DFT results

tetragonal Sr4BiAsO (I4mm, #107), 300 K; r2SCAN+rVV10; lattice thermal conductivity κL: 1.9 W/(m·K); phonon thermal conductivity of the isotopically pure crystal: 1.9 W/(m·K); phonon thermal conductivity for a grain size of 100 nm: 1.4 W/(m·K); lattice thermal diffusivity αL: 1.4 mm²/s; CV: 1.34 MJ/(m³ K); heat-capacity-weighted anharmonic linewidth-to-frequency ratio in percent: 2.9
rhombohedral PdRhF6 (R-3, #148); r2SCAN (remark: may be too low, without LO-TO splitting); ω_max: 566 cm⁻¹
tetragonal holmium oxychloride (P4/nmm, #129); r2SCAN; ω_max: 623 cm⁻¹; highest LO phonon frequency at Γ: 587 cm⁻¹; average phonon wavenumber: 254 cm⁻¹; Debye temperature from the mean phonon frequency: 488 K; widest phononic band gap: 116 cm⁻¹; zero-point energy correction: 47.3 meV per atom
tetragonal AgInGeS4 (I-4, #82), conduction electrons; r2SCAN + SOC; absolute Seebeck coefficient S(T = 600 K) at doping level N = 1e+18 cm⁻³: -416 uV/K; absolute Seebeck coefficient S(T = 600 K) at doping level N = 1e+19 cm⁻³: -226 uV/K; absolute Seebeck coefficient S(T = 600 K) at doping level N = 1e+20 cm⁻³: -79 uV/K
orthorhombic NaLiTe (Pnma, #62); r2SCAN+rVV10; calculated minimum direct band gap with spin-orbit coupling: 2.89 eV
Er2Be2GeO7 (P-421m), at 600 K; r2SCAN; single-grain lattice thermal conductivity κl (a axis, 100 nm grain): 2.0 W/(m·K); phonon thermal conductivity in the b direction inside one 100 nm grain: 2.0 W/(m·K); κL ∥ c (within one 100 nm grain): 1.9 W/(m·K)
BaAsS3 (P21/c), electrons; HSE06 + SOC; absolute Seebeck coefficient S(T = 900 K) at doping level N = 1e+18 cm⁻³: -763 uV/K; absolute Seebeck coefficient S(T = 900 K) at doping level N = 1e+19 cm⁻³: -565 uV/K; absolute Seebeck coefficient S(T = 900 K) at doping level N = 1e+20 cm⁻³: -366 uV/K; absolute Seebeck coefficient S(T = 900 K) at doping level N = 1e+21 cm⁻³: -162 uV/K
monoclinic Pb2TeO5 (C2/c, #15), 300 K; r2SCAN; single-grain lattice thermal conductivity κl (a axis, 100 nm grain): 1.1 W/(m·K); phonon thermal conductivity in the b direction inside one 100 nm grain: 1.1 W/(m·K); κL ∥ c (within one 100 nm grain): 1.7 W/(m·K)